Computed values

Li2NpF8 (space group #139) by DFT (r2SCAN) -> volume 12 Å^3/atom
RbLaPtO3 (space group #12) by DFT (r2SCAN) -> volume 17 Å^3/atom